Computed values

| formula | symmetry | case | theory | remark | result |
|---|---|---|---|---|---|
| acid hydrolysis of the Ge-H bond of GeH2(SiH3)-H (a cluster model of SiGe) with H3O⁺ in aqueous solution | - | reactants plus 3 explicit H2O, etchant conc. 1 M, direct non-adduct route | ωB97M-V/SMD//B3LYP-D4 | this method missed its lab check; the change with temperature is unreliable; ωB97M-V's barriers for Ge and SiGe are far above those from measured etch rates | Δ‡G at 80 °C (greatest increase from the reactants or any preceding local minimum) 157.3 kJ/mol; base-10 logarithm of the per-bond Eyring rate in s⁻¹ at 80 °C and an etchant concentration of 1 mol L⁻¹ -10.4; Δ‡G at 160 °C (greatest increase from the reactants or any preceding local minimum) 170.8 kJ/mol; base-10 logarithm of the per-bond Eyring rate in s⁻¹ at 160 °C and an etchant concentration of 1 mol L⁻¹ -7.6 |
| surface reaction (CH3)3CNH2_ads → CH3C(CH2)(CH3)NH2_ads + H_ads on Ir(111) with 2.9 × 10¹⁴ cm⁻² of preadsorbed CH2CHCH2 | - | lateral cell area: 1.03 nm² | harmonic transition-state theory on rev-vdW-DF2 | this method missed its lab check on clean surfaces' barriers; any barrier to entering the layer is left out; may be too fast, as any rise to the separated fragments isn't counted | log₁₀ of the reaction probability per gas-surface collision at 300 °C, without blocking by the layer -1.4 |
| N substituting for O near the a-HfO2/a-In3GaZn2O8 interface | - | 2.6 Å from interface 1 in a-In3GaZn2O8, coordinated by 3 In and 1 Zn | HSE06 | one site in one model; this method missed its lab check | isotropic part of the 14N hyperfine tensor at the atom with the largest spin, charge state +2 30.2 MHz |
| N2H4 adsorbed on Ru(10-15) precovered with 1.2 dmpd per nm² | - | 1.69 nm² cell, dmpd: 2,4-dimethylpentadienyl | r2SCAN+rVV10//rev-vdW-DF2 | the same calculation in rev-vdW-DF2 missed its lab check on clean surfaces | adsorption energy E_ads (negative = bound) -1.76 eV |
| NF3 on Si0.5Ge0.5(100) where every dimer has OH on its Si atom and H on its Ge atom, these alternating sides along the row | - | molecular adsorption, coverage 0.82 nm⁻² | HSE06-D3//r2SCAN+rVV10 | not checked against measurements; one random arrangement of the alloy; at best metastable, as a reacted form is lower in r2SCAN+rVV10 | adsorption energy (negative if bound) -0.13 eV |
| amorphous In-Ga-O with In:Ga = 1:5 | - | O atom (bonded to 3 Ga; 2.47 Å from the defect) at interstitial H (charge -1; as H on metal; nearest metals Ga at 1.5 Å, Ga at 2.3 Å, Ga at 2.9 Å, Ga at 3.3 Å and In at 3.4 Å) | r2SCAN | such values missed their lab check; a learned potential made the glass; usually not the lowest form at this charge | C_Q(¹⁷O) 5.54 MHz; electric-field-gradient (EFG) asymmetry η 0.65 |
| SiH2I2 on the CH3-modified NbSi2(10-12) slab (silicon termination, initial CH3 surface density 7.8 per nm²) | - | lateral cell area: 1.53 nm² | rev-vdW-DF2 | this method missed its lab check on clean surfaces; the surface itself rearranges; an adsorbed state may be short-lived; it may split as it lands; an adsorbate has partly split; may include a further rebuilding of the surface; it binds differently on the clean surface | shift in adsorption energy vs. the clean surface (positive if weaker) 1.18 eV |
| bare Co(0001) | - | ordered monolayer of the phosphonic acid C7H9O3P (R-PO(OH)2 → RPO3H* + ½ H2, R = benzyl), 3.17 molecules per nm², 1 per cell | rev-vdW-DF2 | this kind of calculation missed its lab check | monolayer thickness d between the uppermost atoms of the uncoated substrate and of the molecules, neglecting H 6.7 Å |
| SiO2 on polar-face Al0.25Ga0.75N | - | O atom (bonded to 1 Si at 1.64 Å and 2 Ga at 1.95 to 2.10 Å; 2.1 Å from the defect's centre; 0.6 Å into the amorphous SiO2 from the interface at the metal face (0001) of Al0.25Ga0.75N) at a Ga dangling bond (backed by three N) (charge +1; 0.7 Å into the Al0.25Ga0.75N from the interface at the metal face (0001) of Al0.25Ga0.75N) in a stack | HSE06 ΔSCF | atoms' shifts narrowly missed their lab check; one small model of the interface | O 1s binding energy shift with respect to the same atom without the defect 1.48 eV |
| RuTi | Pm-3m, No. 221 | iron on the titanium site (FeTi) | RPBE on r2SCAN geometries | not checked against measurements | solution energy of Fe relative to bulk Fe and bulk Ti 1.72 eV |
| protolytic ligand substitution of MoCl5(g) with CH3C(O)OH(g) that produces Mo(CH3C(O)O)Cl4(g) and releases HCl(g) | - | - | collision-limit rate theory on ωB97M-V//ωB97X-D3(BJ) (ωB97X-V for some structures) | this method missed its lab check on rates; no saddle was found, and the real rate may be far lower | upper bound on log₁₀(k∞/k_coll) at 400 °C -0.1 |
| 4H-SiC | P6_3mc, No. 186 | fluorine–magnesium defect pair (F_i–Mg_Si), h configuration on the Si sublattice, M(q = -1) = 0 μ_B, M(q = -2) = 1 μ_B, with the q = -1 state metastable | HSE06 | one charge is never the lowest (negative U) | ε(-/2-) − Ev 2.20 eV; Ec − ε(-/2-) 0.94 eV |
| α-GaN | - | boron–arsenic defect pair (BGa–AsN), overall spin moment 0 μB when the defect charge is +2, 1 μB when it is +1 | HISS | such values missed their lab check | Franck–Condon shift dFC in charge state +2, from the geometry of charge state +1 0.99 eV; Franck–Condon shift dFC in charge state +1, from the geometry of charge state +2 2.23 eV |
| Si-terminated IrSi(011) (axes b < a < c) with 10.2 P per nm² preadsorbed plus adsorbed atomic Ir | - | lateral cell area: 1.57 nm² | rev-vdW-DF2 | the surface itself rearranges; the layer rearranges into a higher form than its reference, and a lower one may exist; an adsorbed state may be short-lived | minimum bond length from adsorbed-species iridium to surface phosphorus 2.35 Å; minimum bond length from adsorbed-species iridium to surface silicon 2.46 Å; d_min(Ir_ads-Ir_surf) 2.77 Å |
| α-Al2O3 | R-3c | Ge on Al's site next to Y on Al's site, charge 0, spin 1/2, about C3 symmetry, nucleus: Al with 6 O at 1.83 to 2.00 Å, 3.6 Å from the atom with the most spin, mean of 3 alike | HSE06 | this charge is never the stable one; the isotropic part lacks core polarization | isotropic hyperfine parameter a for ²⁷Al 7.76 MHz; ²⁷Al dipolar hyperfine coupling b (A∥ = a_iso + 2b) 0.72 MHz |
| the gas-phase ligand exchange TaH(CH3O)4 + SiH4 → TaH2(CH3O)3 + SiH3OCH3 | - | - | ωB97X-D3(BJ) | - | ΔrS(298 K, 1 bar) 37.8 J/(mol K); zero-point vibrational energy contribution to the heat of reaction 3.2 kJ/mol |
| F interstitial in a stack of monoclinic HfO2(001) between two TiN(111) electrodes | - | interface #1, 1.3 Å from the electrode's outermost atomic layer, 6.3×10¹³/cm² | PBEsol | one site in one model | Bader charge transfer from defect to electrode, in electrons gained by the electrode -0.39; Bader partial charge of F -0.82 e |
| zinc-blende ZnS(110), with one H2S for each top Zn, a third of them split into SH and H | - | adsorbed product of the step S-H* + TiCl4 → S-TiCl3* + HCl, coverage 0.82 per nm² | r2SCAN on r2SCAN+rVV10 geometries | the surface is metastable, as it has a lower form; the product may have lower forms | change in the vacuum energy level from the adsorbate-free to the adsorbate-covered surface 0.59 eV |
| neodymium-doped ZrO2, antipolar orthorhombic phase (Pbca), 6.25% of cation sites doped, 1.56% of oxygen sites vacant as compensation | - | epitaxially strained to the (111) plane of the polar phase at +2% biaxial strain, in its own lowest-energy orientation, single Zr30Nd2O63 SQS | r2SCAN+rVV10 | not checked against measurements | shortest lattice parameter of the pseudocubic cell 5.107 Å; intermediate-length cell edge in the pseudocubic setting 5.155 Å; longest pseudocubic axis 5.320 Å |
| amorphous In-Ga-Zn oxide (In:Ga:Zn = 2:3:1) | - | Ga atom (bonded to 4 O; to 5 O without the defect; 2.40 Å from the defect) at an O vacancy holding one H (charge +1; as H on metal; the missing O was bonded to 3 In and 1 Ga; nearest metals In at 2.3 Å, In at 2.4 Å, Ga at 2.4 Å, In at 2.5 Å and Ga at 2.8 Å) | LAK on r2SCAN geometries | such values missed their lab check; a learned potential made the glass | ⁷¹Ga quadrupolar coupling constant C_Q 13.0 MHz |
| ZrSiO4 | I41/amd | F on O's site next to a vacancy of O, charge +3, atom: Zr with 7 O at 2.10 to 2.29 Å and 1 F at 2.22 Å, 2.2 Å from the defect | r2SCAN ΔSCF | such values missed their lab check, which had only other elements | Zr 3d core-level shift (CLS) referenced to the ideal bulk crystal 0.89 eV; initial-state term of ΔEB(Zr 3d) (defective minus perfect crystal) 0.79 eV; ΔEB(Zr 3d) due to final-state effects (vs. the pristine host) 0.10 eV |
| In-Ga-Zn oxide (amorphous, 2:1:2 metal atomic ratio) | - | O atom (bonded to 1 Ga and 2 Zn; to 1 In, 1 Ga and 2 Zn without the defect; 1.64 Å from the defect) at interstitial H (charge +1; as a hydroxyl; nearest metals Ga at 2.5 Å, Ga at 2.5 Å, Zn at 2.6 Å, In at 2.7 Å and In at 2.7 Å) | r2SCAN | such values missed their lab check; a learned potential made the glass; includes a lasting rearrangement of the glass | C_Q(¹⁷O) -4.24 MHz; electric-field-gradient (EFG) asymmetry η 0.83 |
| In-Ga-Zn oxide (amorphous, 1:2:1 metal atomic ratio) | - | O atom (bonded to 2 Ga and 1 Zn; 2.90 Å from the defect) at an O vacancy holding one H (charge +1; as H on metal; the missing O was bonded to 2 In and 1 Ga; nearest metals Ga at 1.9 Å, In at 2.3 Å, In at 2.3 Å, Zn at 3.0 Å and In at 3.7 Å) | HSE06 on r2SCAN geometries | such values missed their lab check; a learned potential made the glass | C_Q(¹⁷O) -5.03 MHz |
| zincblende GaAs | F-43m, No. 216 | iridium on the gallium site (IrGa), charge 0, spin 1, about Cs symmetry, nucleus: Ga with 4 As at 2.45 to 2.46 Å, 4.01 Å from the atom with the most spin, mean of 2 alike | DD-PBE0 on HSE06 geometries | the ground state is unsure | spin-up minus spin-down electron count in the atom's Voronoi cell 0.029 electrons |
| hydroxylated m-ZrO2(-111) (2.3 terminal OH, 2.3 bridging OH and 2.3 H2O per nm²) | - | reaction O-H* + Zr(NMe2)4 → O-Zr(NMe2)3* + HNMe2 (first ligand exchange), lateral cell area of 1.33 nm² | r2SCAN+rVV10 | other bonds change too | ΔE_ZPE of the intrinsic activation barrier (adsorbed state → TS) -0.05 eV; ZPE correction to the transition state energy, referenced to the separated reactants -0.04 eV; change in the pre-reaction adsorption energy on including ZPE 0.01 eV; ΔZPE of reaction (separated reactants → separated products) 0.00 eV |
| Ti–O bond cleavage in the titanium silicate cluster model Ti(OH)3–OSi(OH)3 by aqueous H2O2 with the reagent's O–O bond left intact | - | with 3 extra explicit water molecules and 1 M etchant, route where the new group first attaches to the metal | ωB97M-V/C-PCM//B3LYP-D4 | this method missed its lab check; includes the metal's uptake of water; the metal may hold too few waters; forms with a further bridge, which can be much lower, were left out | Gibbs free energy of the reactant complex relative to the separated reactants at 25 °C 6.6 kJ/mol; ΔG‡(TS1) vs. separated reactants (Ti–O formation, 25 °C) 7.5 kJ/mol; free energy of intermediate 1 (bond not yet cleaved, new ligand other than water bound to the metal) at 25 °C with respect to the separated reactants -4.7 kJ/mol; Gibbs free energy of the second transition state (H transfer) relative to the separated reactants at 25 °C 22.3 kJ/mol; ΔG(separated reactants → Int2) at 25 °C, with the bond still intact and a new ligand other than water on the metal -20.6 kJ/mol; Gibbs free energy of TS3 (H transfer) relative to the separated reactants at 25 °C -3.9 kJ/mol |
| beta-Ga2O3 | C2/m, No. 12 | vacancy–sulfur defect pair (VGa–SO), Ga site with 4 O neighbours at a mean 1.84 Å and O site with 3 Ga neighbours at a mean 1.87 Å, magnetic moment 0 μ_B at q = +3 and 1 μ_B at q = +2 | HSE06 | it has rearranged away from the named sites; the same atoms are lower as another defect; one charge is never the lowest (negative U) | ε(3+/2+) − Ev 3.37 eV; Ec − ε(3+/2+) 0.83 eV |
| the reaction HfCpCl3(g) + 3 SiH2Cl2(g) → HfSi(s) + CpH(g) + 2 SiHCl3(g) + 3 HCl(g) | - | - | rev-vdW-DF2 | this method missed its lab check, putting depositions too far uphill | E_elec(products) − E_elec(reactants) 3.68 eV; ΔrG at 200 °C, pi = 1 bar for every gas 2.58 eV; ΔrG at 300 °C, pi = 1 bar for every gas 2.36 eV; ΔrG at 400 °C, pi = 1 bar for every gas 2.14 eV |
| amorphous SiOC (9 at.% C, no H, modeled as Si42C10O64) | - | reaction Si-C + H2S → Si-SH + H-C of one molecule with one Si-C bond, d(Si–C) = 1.97 Å at one site picked for a low product energy, attacked Si coordination 3 O + 1 C, leaving C coordination 4 Si, ∠ to bond 100°, 110°, 111° | r2SCAN+rVV10 | not checked against measurements; the glass is a bond-switching model | energy of the unreacted molecule adjacent to the bond vs. the isolated molecule and guest-free glass -0.45 eV |
| reaction Ni(dmap)2* → Ni(dmap)* + dmap* on Ni/Si-terminated NiSi(111) precovered with 2.6 N(CH3)2 per nm² | - | 1.54 nm² cell, dmap: 1-dimethylamino-2-propoxide | harmonic transition-state theory on RPBE//rev-vdW-DF2 | the layer rearranges into a higher form than its reference, and a lower one may exist; any barrier to entering the layer is left out; may be too fast, as any rise to the separated fragments isn't counted | log₁₀ of the reaction probability per gas-surface collision at 300 °C, without blocking by the layer -11.2 |
| clean InP(110) slab | - | In atom (in C2H6In; bonded to 2 C, and to 2 P of the surface) of the adsorbed product of the step InMe3 → InMe2* + Me*, 0.68 nm⁻² coverage | HSE06 ΔSCF on r2SCAN+rVV10 geometries | its lab check passed, but had no case like this; its calibration, in a metal, may not carry over; the product may have lower forms | In 3d5/2 BE (vs. E_vac of the adsorbate-free surface, one-point calibration to experiment) 449.33 eV |
| clean monoclinic HfO2(-111) surface | - | surface Hf atom (bonded to 6 O, and to N of the adsorbate; 1.3 Å below the adsorbate-free surface's top heavy atom; one of 3 alike) beside the adsorbed product of the step ZrCp(NMe2)3 → Zr(C5H5)(NMe2)2* + NMe2*, 0.76 nm⁻² coverage | PBEsol ΔSCF on r2SCAN+rVV10 geometries | its lab check passed, but had no case like this; its calibration, in a metal, may not carry over; the product may have lower forms; less sure for a transition metal in a compound | Hf 4f7/2 BE (vs. E_vac of the adsorbate-free surface, one-point calibration to experiment) 21.20 eV |